Relaxed structures from a DFT study of SiCl4 adsorbed on Si-terminated MnP-type RhSi(011) (axes b < a < c) precovered with 3.8 PF3 per nm²

They can include metastable forms and reference structures, such as a clean host or a free molecule. Learned potentials proposed many of the starting structures, and made any amorphous part.

A slab (Cl4F18P6Rh48Si49), relaxed in rev-vdW-DF2 with the first 48 atoms held:
125
Lattice="13.2151 0 0 -5.5688 11.9845 0 0 0 27.5" pbc="T T F"
Si 12.645 1.027 6
Si 5.431 1.414 6
Si 7.949 4.023 6
Si 0.735 4.41 6
Si 3.253 7.019 6
Si 9.255 7.406 6
Si -1.443 10.016 6
Si 4.559 10.403 6
Rh 10.353 0.718 6.726
Rh 1.421 2.201 6.726
Rh 5.657 3.714 6.726
Rh 9.94 5.197 6.726
Rh 0.961 6.71 6.726
Rh 5.244 8.194 6.726
Rh -3.735 9.707 6.726
Rh 0.548 11.19 6.726
Rh 3.475 0.243 6.992
Rh 7.711 1.756 6.992
Rh -1.221 3.239 6.992
Rh 3.015 4.752 6.992
Rh 7.298 6.235 6.992
Rh -1.681 7.748 6.992
Rh 2.602 9.231 6.992
Rh 6.838 10.744 6.992
Si 3.701 2.543 7.718
Si 9.702 2.93 7.718
Si -0.995 5.539 7.718
Si 5.006 5.926 7.718
Si 7.524 8.535 7.718
Si 0.31 8.922 7.718
Si 2.828 11.531 7.718
Si -4.386 11.918 7.718
Si 0.161 2.173 8.795
Si 6.162 2.559 8.795
Si 8.68 5.169 8.795
Si 1.466 5.556 8.795
Si 3.984 8.165 8.795
Si -3.23 8.552 8.795
Si -0.712 11.161 8.795
Si 5.289 11.548 8.795
Rh 6.848 0.35 9.521
Rh 11.084 1.863 9.521
Rh 2.152 3.346 9.521
Rh 6.388 4.859 9.521
Rh -2.544 6.343 9.521
Rh 1.692 7.856 9.521
Rh 5.975 9.339 9.521
Rh -3.004 10.852 9.521
Rh 4.214 1.401 9.735
Rh 8.454 2.911 9.73
Rh -0.482 4.396 9.73
Rh 3.759 5.906 9.727
Rh 8.039 7.394 9.727
Rh -0.946 8.909 9.731
Rh 3.344 10.392 9.728
Rh 7.573 11.902 9.736
Si -0.26 6.695 10.449
Si 9.157 0.679 10.514
Si 1.893 1.095 10.529
Si 4.464 3.674 10.499
Si 10.416 4.094 10.523
Si 5.714 7.099 10.528
Si 8.253 9.696 10.474
Si 1.016 10.091 10.527
Si 5.586 0.445 11.627
Si 11.72 0.782 11.638
Si 0.912 3.419 11.617
Si 7.038 3.769 11.615
Si 9.444 6.429 11.631
Si 2.371 6.775 11.608
Si 4.738 9.446 11.643
Si -2.35 9.79 11.639
Rh 3.305 0.187 12.245
Rh 7.723 1.565 12.219
Rh 3.048 4.551 12.207
Rh 7.13 6.173 12.231
Rh -1.67 7.567 12.229
Rh 2.44 9.179 12.211
Rh -1.389 3.168 12.253
Rh 6.834 10.573 12.277
Rh 0.347 5.608 12.452
Rh 8.851 8.62 12.477
Rh 0.679 1.176 12.832
Rh 5.047 2.593 12.823
Rh 9.204 4.181 12.795
Rh 4.491 7.151 12.845
Rh 4.152 11.598 12.832
Rh -0.207 10.121 12.869
Si 9.934 1.962 13.001
Si 2.717 2.364 13.031
Si 5.263 4.94 12.958
Si -1.921 5.351 13.031
Si 0.585 7.894 12.959
Si 6.564 8.333 13.035
Si -4.139 10.914 13.043
Si 1.816 11.331 13.011
P 0.121 1.585 14.942
P 8.672 4.516 14.93
P 5.318 2.067 14.965
P 3.781 7.003 14.963
P -0.852 9.883 14.999
P 4.302 11.173 15.012
F 11.863 1.591 15.533
F 0.558 2.995 15.516
F 7.198 4.628 15.511
F 2.364 7.518 15.459
F 4.451 0.907 15.606
F 6.714 1.642 15.582
F 9.236 5.85 15.573
F -0.96 8.424 15.617
F -2.23 10.414 15.568
F 3.684 5.58 15.651
F 3.38 10.075 15.687
F 5.652 10.777 15.731
F 9.453 0.376 15.967
F 4.947 3.167 16.032
F 9.237 3.523 16.025
Cl 8.162 8.837 16.032
F 0.781 0.697 16.075
F 4.673 7.689 16.074
F 0.104 10.478 16.107
Si 8.239 8.356 18.021
Cl 7.12 6.69 18.352
Cl -3.041 8.004 18.535
Cl 7.5 9.914 19.098

A slab (Cl4F18P6Rh48Si49), relaxed in rev-vdW-DF2 with the first 48 atoms held:
125
Lattice="13.2151 0 0 -5.5688 11.9845 0 0 0 27.5" pbc="T T F"
Si 12.645 1.027 6
Si 5.431 1.414 6
Si 7.949 4.023 6
Si 0.735 4.41 6
Si 3.253 7.019 6
Si 9.255 7.406 6
Si -1.443 10.016 6
Si 4.559 10.403 6
Rh 10.353 0.718 6.726
Rh 1.421 2.201 6.726
Rh 5.657 3.714 6.726
Rh 9.94 5.197 6.726
Rh 0.961 6.71 6.726
Rh 5.244 8.194 6.726
Rh -3.735 9.707 6.726
Rh 0.548 11.19 6.726
Rh 3.475 0.243 6.992
Rh 7.711 1.756 6.992
Rh -1.221 3.239 6.992
Rh 3.015 4.752 6.992
Rh 7.298 6.235 6.992
Rh -1.681 7.748 6.992
Rh 2.602 9.231 6.992
Rh 6.838 10.744 6.992
Si 3.701 2.543 7.718
Si 9.702 2.93 7.718
Si -0.995 5.539 7.718
Si 5.006 5.926 7.718
Si 7.524 8.535 7.718
Si 0.31 8.922 7.718
Si 2.828 11.531 7.718
Si -4.386 11.918 7.718
Si 0.161 2.173 8.795
Si 6.162 2.559 8.795
Si 8.68 5.169 8.795
Si 1.466 5.556 8.795
Si 3.984 8.165 8.795
Si -3.23 8.552 8.795
Si -0.712 11.161 8.795
Si 5.289 11.548 8.795
Rh 6.848 0.35 9.521
Rh 11.084 1.863 9.521
Rh 2.152 3.346 9.521
Rh 6.388 4.859 9.521
Rh -2.544 6.343 9.521
Rh 1.692 7.856 9.521
Rh 5.975 9.339 9.521
Rh -3.004 10.852 9.521
Rh 4.216 1.404 9.734
Rh 8.446 2.918 9.735
Rh -0.478 4.392 9.731
Rh 3.756 5.908 9.737
Rh 8.036 7.395 9.735
Rh -0.941 8.903 9.725
Rh 3.337 10.39 9.72
Rh 7.581 11.906 9.732
Si 9.128 0.706 10.473
Si 1.893 1.104 10.525
Si 4.457 3.68 10.524
Si 10.447 4.079 10.473
Si -0.238 6.668 10.516
Si 5.714 7.094 10.503
Si 8.291 9.669 10.509
Si 1.014 10.093 10.517
Si 5.606 0.461 11.638
Si 11.738 0.802 11.635
Si 0.909 3.464 11.641
Si 6.985 3.783 11.637
Si 9.413 6.473 11.618
Si 2.319 6.758 11.618
Si 4.727 9.451 11.603
Si -2.354 9.76 11.618
Rh 3.307 0.182 12.23
Rh 7.106 6.18 12.222
Rh -1.662 7.568 12.214
Rh 2.43 9.167 12.219
Rh 6.873 10.559 12.207
Rh 7.705 1.585 12.275
Rh -1.363 3.176 12.265
Rh 3.029 4.568 12.251
Rh 9.217 4.161 12.483
Rh 4.161 11.621 12.488
Rh 5.032 2.614 12.814
Rh 0.333 5.603 12.835
Rh 4.486 7.183 12.809
Rh -0.189 10.165 12.82
Rh 0.674 1.14 12.856
Rh 8.851 8.56 12.854
Si 9.939 1.953 13.016
Si 2.703 2.345 13.034
Si 5.243 4.974 13.047
Si -2.024 5.346 13.011
Si 0.552 7.944 12.976
Si 6.521 8.37 12.975
Si -4.115 10.905 12.98
Si 1.883 11.336 13.011
P 3.913 7.614 14.907
P 0.044 0.917 14.984
P 5.456 2.275 14.964
P 0.567 5.131 14.997
P 8.953 7.851 14.97
P -0.706 10.144 14.989
F 11.88 1.456 15.537
F 9.97 6.753 15.496
F 2.435 7.667 15.489
F 4.391 9.009 15.485
F 6.215 1.021 15.568
F 7.656 7.205 15.624
F -1.339 8.851 15.649
F 7.579 11.454 15.628
F 6.329 3.391 15.669
F -0.26 3.958 15.665
F 1.968 4.787 15.654
F -1.673 11.205 15.662
F 4.252 2.293 15.993
F 0.125 6.259 16.012
F 4.53 6.705 16.046
F 0.505 10.284 15.997
F 0.996 1.531 16.083
F -4.022 8.937 16.089
Cl 9.444 3.343 16.388
Cl 9.194 0.014 16.587
Si 9.279 1.749 17.656
Cl 7.578 1.945 18.753
Cl 10.898 1.706 18.886

A slab (Cl4F18P6Rh48Si49), relaxed in rev-vdW-DF2 with the first 48 atoms held:
125
Lattice="13.2151 0 0 -5.5688 11.9845 0 0 0 27.5" pbc="T T F"
Si 12.645 1.027 6
Si 5.431 1.414 6
Si 7.949 4.023 6
Si 0.735 4.41 6
Si 3.253 7.019 6
Si 9.255 7.406 6
Si -1.443 10.016 6
Si 4.559 10.403 6
Rh 10.353 0.718 6.726
Rh 1.421 2.201 6.726
Rh 5.657 3.714 6.726
Rh 9.94 5.197 6.726
Rh 0.961 6.71 6.726
Rh 5.244 8.194 6.726
Rh -3.735 9.707 6.726
Rh 0.548 11.19 6.726
Rh 3.475 0.243 6.992
Rh 7.711 1.756 6.992
Rh -1.221 3.239 6.992
Rh 3.015 4.752 6.992
Rh 7.298 6.235 6.992
Rh -1.681 7.748 6.992
Rh 2.602 9.231 6.992
Rh 6.838 10.744 6.992
Si 3.701 2.543 7.718
Si 9.702 2.93 7.718
Si -0.995 5.539 7.718
Si 5.006 5.926 7.718
Si 7.524 8.535 7.718
Si 0.31 8.922 7.718
Si 2.828 11.531 7.718
Si -4.386 11.918 7.718
Si 0.161 2.173 8.795
Si 6.162 2.559 8.795
Si 8.68 5.169 8.795
Si 1.466 5.556 8.795
Si 3.984 8.165 8.795
Si -3.23 8.552 8.795
Si -0.712 11.161 8.795
Si 5.289 11.548 8.795
Rh 6.848 0.35 9.521
Rh 11.084 1.863 9.521
Rh 2.152 3.346 9.521
Rh 6.388 4.859 9.521
Rh -2.544 6.343 9.521
Rh 1.692 7.856 9.521
Rh 5.975 9.339 9.521
Rh -3.004 10.852 9.521
Rh 4.214 1.401 9.735
Rh 8.454 2.911 9.73
Rh -0.482 4.396 9.73
Rh 3.759 5.906 9.727
Rh 8.039 7.394 9.727
Rh -0.946 8.909 9.731
Rh 3.344 10.392 9.728
Rh 7.573 11.902 9.735
Si -0.26 6.695 10.449
Si 9.157 0.679 10.514
Si 1.893 1.096 10.529
Si 4.464 3.674 10.499
Si 10.416 4.094 10.523
Si 5.713 7.099 10.528
Si 8.253 9.696 10.473
Si 1.016 10.091 10.527
Si 5.586 0.445 11.627
Si 11.72 0.782 11.637
Si 0.912 3.418 11.617
Si 7.038 3.769 11.615
Si 9.444 6.429 11.631
Si 2.371 6.775 11.608
Si 4.737 9.446 11.643
Si -2.349 9.79 11.639
Rh 3.305 0.187 12.245
Rh 7.723 1.565 12.219
Rh 3.048 4.551 12.207
Rh 7.13 6.173 12.231
Rh -1.67 7.567 12.228
Rh 2.44 9.18 12.212
Rh -1.389 3.168 12.253
Rh 6.834 10.573 12.275
Rh 0.347 5.608 12.452
Rh 8.851 8.62 12.476
Rh 0.679 1.176 12.832
Rh 5.047 2.593 12.823
Rh 9.204 4.181 12.795
Rh 4.491 7.152 12.845
Rh 4.152 11.598 12.831
Rh -0.208 10.121 12.871
Si 9.934 1.961 13.001
Si 2.718 2.364 13.031
Si 5.264 4.94 12.958
Si -1.921 5.351 13.031
Si 0.585 7.894 12.96
Si 6.564 8.333 13.035
Si -4.14 10.914 13.042
Si 1.815 11.331 13.012
P 0.121 1.584 14.942
P 8.674 4.515 14.931
P 5.321 2.068 14.965
P 3.781 7.002 14.964
P -0.859 9.884 14.999
P 4.304 11.171 15.011
F 11.863 1.591 15.534
F 0.56 2.992 15.518
F 7.201 4.634 15.512
F 2.365 7.519 15.46
F 4.457 0.908 15.608
F 6.719 1.646 15.58
F 9.246 5.843 15.578
F -0.979 8.425 15.616
F -2.235 10.423 15.565
F 3.683 5.578 15.65
F 3.384 10.073 15.686
F 5.656 10.777 15.727
F 9.456 0.373 15.968
F 4.95 3.169 16.032
F 9.233 3.515 16.025
Cl 8.165 8.825 16.017
F 0.78 0.693 16.075
F 4.674 7.685 16.076
F 0.099 10.471 16.11
Si 8.167 8.413 18.022
Cl 7.131 6.694 18.357
Cl -3.123 8.193 18.639
Cl 7.286 9.957 19.008

A slab (Cl4F18P6Rh48Si49), relaxed in rev-vdW-DF2 with the first 48 atoms held:
125
Lattice="13.2151 0 0 -5.5688 11.9845 0 0 0 27.5" pbc="T T F"
Si 12.645 1.027 6
Si 5.431 1.414 6
Si 7.949 4.023 6
Si 0.735 4.41 6
Si 3.253 7.019 6
Si 9.255 7.406 6
Si -1.443 10.016 6
Si 4.559 10.403 6
Rh 10.353 0.718 6.726
Rh 1.421 2.201 6.726
Rh 5.657 3.714 6.726
Rh 9.94 5.197 6.726
Rh 0.961 6.71 6.726
Rh 5.244 8.194 6.726
Rh -3.735 9.707 6.726
Rh 0.548 11.19 6.726
Rh 3.475 0.243 6.992
Rh 7.711 1.756 6.992
Rh -1.221 3.239 6.992
Rh 3.015 4.752 6.992
Rh 7.298 6.235 6.992
Rh -1.681 7.748 6.992
Rh 2.602 9.231 6.992
Rh 6.838 10.744 6.992
Si 3.701 2.543 7.718
Si 9.702 2.93 7.718
Si -0.995 5.539 7.718
Si 5.006 5.926 7.718
Si 7.524 8.535 7.718
Si 0.31 8.922 7.718
Si 2.828 11.531 7.718
Si -4.386 11.918 7.718
Si 0.161 2.173 8.795
Si 6.162 2.559 8.795
Si 8.68 5.169 8.795
Si 1.466 5.556 8.795
Si 3.984 8.165 8.795
Si -3.23 8.552 8.795
Si -0.712 11.161 8.795
Si 5.289 11.548 8.795
Rh 6.848 0.35 9.521
Rh 11.084 1.863 9.521
Rh 2.152 3.346 9.521
Rh 6.388 4.859 9.521
Rh -2.544 6.343 9.521
Rh 1.692 7.856 9.521
Rh 5.975 9.339 9.521
Rh -3.004 10.852 9.521
Rh 4.214 1.401 9.735
Rh 8.454 2.911 9.73
Rh -0.482 4.396 9.729
Rh 3.759 5.906 9.727
Rh 8.039 7.394 9.727
Rh -0.946 8.909 9.731
Rh 3.344 10.392 9.728
Rh 7.573 11.902 9.736
Si -0.26 6.695 10.449
Si 9.157 0.679 10.514
Si 1.893 1.095 10.528
Si 4.464 3.674 10.499
Si 10.416 4.094 10.522
Si 5.714 7.099 10.528
Si 8.253 9.696 10.474
Si 1.016 10.091 10.526
Si 5.586 0.445 11.627
Si 11.72 0.781 11.638
Si 0.911 3.418 11.617
Si 7.037 3.768 11.614
Si 9.444 6.429 11.631
Si 2.37 6.775 11.608
Si 4.738 9.446 11.643
Si -2.35 9.79 11.639
Rh 3.305 0.187 12.245
Rh 7.723 1.564 12.219
Rh 3.047 4.551 12.207
Rh 7.13 6.172 12.231
Rh -1.67 7.566 12.229
Rh 2.44 9.179 12.211
Rh -1.39 3.168 12.253
Rh 6.834 10.573 12.278
Rh 0.347 5.607 12.452
Rh 8.851 8.62 12.478
Rh 0.679 1.176 12.831
Rh 5.047 2.592 12.823
Rh 9.203 4.181 12.793
Rh 4.491 7.151 12.844
Rh 4.152 11.598 12.832
Rh -0.208 10.121 12.869
Si 9.934 1.961 13
Si 2.717 2.364 13.03
Si 5.263 4.939 12.958
Si -1.921 5.351 13.031
Si 0.585 7.894 12.959
Si 6.564 8.333 13.036
Si -4.139 10.914 13.044
Si 1.815 11.33 13.011
P 0.121 1.585 14.941
P 8.671 4.514 14.927
P 5.316 2.065 14.965
P 3.782 7.005 14.963
P -0.851 9.883 14.999
P 4.299 11.173 15.013
F 11.864 1.588 15.534
F 0.556 2.996 15.515
F 7.197 4.622 15.509
F 2.363 7.515 15.458
F 4.445 0.907 15.605
F 6.71 1.637 15.583
F 9.231 5.85 15.57
F -0.953 8.423 15.617
F -2.231 10.408 15.568
F 3.692 5.582 15.654
F 3.373 10.078 15.687
F 5.648 10.774 15.733
F 9.454 0.377 15.967
F 4.946 3.165 16.033
F 9.239 3.522 16.023
Cl 8.157 8.835 16.04
F 0.784 0.698 16.074
F 4.672 7.696 16.072
F 0.103 10.481 16.107
Si 8.256 8.313 18.017
Cl 7.108 6.665 18.336
Cl -3.024 7.91 18.494
Cl 7.567 9.864 19.137

A slab (Cl4F18P6Rh48Si49), relaxed in rev-vdW-DF2 with the first 48 atoms held:
125
Lattice="13.2151 0 0 -5.5688 11.9845 0 0 0 27.5" pbc="T T F"
Si 12.645 1.027 6
Si 5.431 1.414 6
Si 7.949 4.023 6
Si 0.735 4.41 6
Si 3.253 7.019 6
Si 9.255 7.406 6
Si -1.443 10.016 6
Si 4.559 10.403 6
Rh 10.353 0.718 6.726
Rh 1.421 2.201 6.726
Rh 5.657 3.714 6.726
Rh 9.94 5.197 6.726
Rh 0.961 6.71 6.726
Rh 5.244 8.194 6.726
Rh -3.735 9.707 6.726
Rh 0.548 11.19 6.726
Rh 3.475 0.243 6.992
Rh 7.711 1.756 6.992
Rh -1.221 3.239 6.992
Rh 3.015 4.752 6.992
Rh 7.298 6.235 6.992
Rh -1.681 7.748 6.992
Rh 2.602 9.231 6.992
Rh 6.838 10.744 6.992
Si 3.701 2.543 7.718
Si 9.702 2.93 7.718
Si -0.995 5.539 7.718
Si 5.006 5.926 7.718
Si 7.524 8.535 7.718
Si 0.31 8.922 7.718
Si 2.828 11.531 7.718
Si -4.386 11.918 7.718
Si 0.161 2.173 8.795
Si 6.162 2.559 8.795
Si 8.68 5.169 8.795
Si 1.466 5.556 8.795
Si 3.984 8.165 8.795
Si -3.23 8.552 8.795
Si -0.712 11.161 8.795
Si 5.289 11.548 8.795
Rh 6.848 0.35 9.521
Rh 11.084 1.863 9.521
Rh 2.152 3.346 9.521
Rh 6.388 4.859 9.521
Rh -2.544 6.343 9.521
Rh 1.692 7.856 9.521
Rh 5.975 9.339 9.521
Rh -3.004 10.852 9.521
Rh 4.21 1.401 9.723
Rh 8.453 2.911 9.724
Rh -0.475 4.393 9.732
Rh 3.747 5.916 9.741
Rh 8.033 7.397 9.731
Rh -0.939 8.899 9.73
Rh 3.343 10.391 9.737
Rh 7.579 11.908 9.738
Si 9.165 0.679 10.512
Si 1.892 1.11 10.515
Si 4.423 3.706 10.472
Si 10.448 4.078 10.465
Si -0.227 6.668 10.536
Si 5.708 7.097 10.519
Si 8.275 9.672 10.506
Si 1.024 10.08 10.514
Si 5.599 0.447 11.606
Si 11.702 0.779 11.64
Si 7.011 3.772 11.611
Si 9.414 6.475 11.602
Si 4.717 9.442 11.635
Si -2.361 9.753 11.606
Si 0.924 3.478 11.654
Si 2.312 6.78 11.65
Rh 3.301 0.165 12.226
Rh 7.736 1.563 12.216
Rh 7.116 6.174 12.212
Rh -1.664 7.568 12.233
Rh 2.421 9.175 12.246
Rh 6.855 10.549 12.232
Rh -1.366 3.169 12.259
Rh 3.016 4.588 12.294
Rh 5.014 2.613 12.475
Rh 9.219 4.166 12.48
Rh 0.68 1.156 12.785
Rh 4.498 7.144 12.822
Rh 8.863 8.573 12.825
Rh -0.207 10.178 12.829
Rh 4.164 11.591 12.804
Rh 0.333 5.618 12.852
Si 9.926 1.989 13.013
Si 2.75 2.341 13.021
Si 5.293 4.897 13.026
Si -2.024 5.346 12.996
Si 6.534 8.335 13.005
Si -4.132 10.914 12.961
Si 1.829 11.364 12.993
Si 0.539 7.967 13.055
P 9.178 7.87 14.912
P -0.826 10.627 14.916
P 0.249 1.085 14.975
P 0.441 5.207 15.04
P 4.078 7.085 15.009
P 4.255 11.191 15
F 8.74 6.406 15.325
F 5.135 0.074 15.467
F -2.309 10.604 15.489
F 12.072 1.441 15.634
F -2.612 7.84 15.6
Cl 6.806 3.026 15.683
F -0.555 4.176 15.721
F 2.688 7.438 15.676
F 3.239 10.179 15.68
F 1.756 4.733 15.773
F 4.352 5.74 15.807
F 5.556 10.72 15.758
F -5.061 11.718 15.765
F 9.471 0.444 15.925
F 1.166 1.99 15.895
F 4.996 7.999 15.921
F 0.095 6.43 15.981
F 8.417 8.648 16.057
F -0.158 9.78 16.073
Cl 9.8 3.702 16.947
Si 7.821 3.522 17.388
Cl 7.106 5.287 18.105
Cl 7.56 2.052 18.77

A slab (F18P6Rh48Si48), relaxed in rev-vdW-DF2 with the first 48 atoms held:
120
Lattice="13.2151 0 0 -5.5688 11.9845 0 0 0 27.5" pbc="T T F"
Si 12.645 1.027 6
Si 5.431 1.414 6
Si 7.949 4.023 6
Si 0.735 4.41 6
Si 3.253 7.019 6
Si 9.255 7.406 6
Si -1.443 10.016 6
Si 4.559 10.403 6
Rh 10.353 0.718 6.726
Rh 1.421 2.201 6.726
Rh 5.657 3.714 6.726
Rh 9.94 5.197 6.726
Rh 0.961 6.71 6.726
Rh 5.244 8.194 6.726
Rh -3.735 9.707 6.726
Rh 0.548 11.19 6.726
Rh 3.475 0.243 6.992
Rh 7.711 1.756 6.992
Rh -1.221 3.239 6.992
Rh 3.015 4.752 6.992
Rh 7.298 6.235 6.992
Rh -1.681 7.748 6.992
Rh 2.602 9.231 6.992
Rh 6.838 10.744 6.992
Si 3.701 2.543 7.718
Si 9.702 2.93 7.718
Si -0.995 5.539 7.718
Si 5.006 5.926 7.718
Si 7.524 8.535 7.718
Si 0.31 8.922 7.718
Si 2.828 11.531 7.718
Si -4.386 11.918 7.718
Si 0.161 2.173 8.795
Si 6.162 2.559 8.795
Si 8.68 5.169 8.795
Si 1.466 5.556 8.795
Si 3.984 8.165 8.795
Si -3.23 8.552 8.795
Si -0.712 11.161 8.795
Si 5.289 11.548 8.795
Rh 6.848 0.35 9.521
Rh 11.084 1.863 9.521
Rh 2.152 3.346 9.521
Rh 6.388 4.859 9.521
Rh -2.544 6.343 9.521
Rh 1.692 7.856 9.521
Rh 5.975 9.339 9.521
Rh -3.004 10.852 9.521
Rh 4.213 1.403 9.735
Rh 8.447 2.919 9.735
Rh -0.476 4.393 9.733
Rh 3.756 5.907 9.739
Rh 8.036 7.396 9.735
Rh -0.941 8.904 9.725
Rh 3.337 10.39 9.719
Rh 7.581 11.906 9.73
Si 9.129 0.708 10.47
Si 1.892 1.105 10.535
Si 4.456 3.678 10.529
Si 10.45 4.079 10.473
Si -0.239 6.669 10.514
Si 5.715 7.093 10.502
Si 8.292 9.671 10.508
Si 1.014 10.093 10.513
Si 5.603 0.464 11.635
Si 11.742 0.805 11.633
Si 0.918 3.454 11.649
Si 6.985 3.786 11.633
Si 9.412 6.473 11.618
Si 2.319 6.751 11.618
Si 4.726 9.45 11.601
Si -2.358 9.763 11.619
Rh 3.307 0.187 12.241
Rh 7.105 6.181 12.222
Rh -1.664 7.568 12.213
Rh 2.429 9.163 12.213
Rh 6.872 10.562 12.205
Rh 7.704 1.585 12.275
Rh -1.361 3.177 12.269
Rh 3.034 4.563 12.261
Rh 9.217 4.159 12.481
Rh 4.16 11.619 12.482
Rh 5.048 2.618 12.828
Rh 0.332 5.599 12.827
Rh 4.485 7.183 12.806
Rh -0.19 10.163 12.814
Rh 0.672 1.147 12.873
Rh 8.85 8.565 12.85
Si 9.941 1.952 13.011
Si -2.027 5.348 13.008
Si 0.551 7.942 12.971
Si 6.519 8.371 12.972
Si -4.12 10.911 12.983
Si 1.883 11.331 12.997
Si 2.717 2.341 13.072
Si 5.246 4.977 13.058
P 5.664 2.288 14.933
P 3.902 7.63 14.899
P -0.014 0.914 14.989
P 0.552 5.126 14.991
P 8.944 7.862 14.97
P -0.709 10.142 14.983
F 6.254 0.945 15.535
F 11.801 1.424 15.524
F 6.785 3.256 15.491
F 9.959 6.767 15.501
F 2.424 7.646 15.479
F 4.343 9.042 15.461
F 7.643 7.22 15.619
F -1.368 8.858 15.633
F 7.53 11.442 15.615
F -0.293 3.962 15.652
F 1.944 4.766 15.656
F -1.652 11.218 15.663
F 0.115 6.258 16.003
F 4.543 6.748 16.046
F 0.506 10.245 15.99
F 0.908 1.531 16.112
F 4.59 2.553 16.066
F -4.037 8.954 16.084
